Simulation summary

Q: What does r2SCAN+rVV10 give for monoclinic AsSeBr in P21/c?
A: The net moment is 0.00 μB/atom.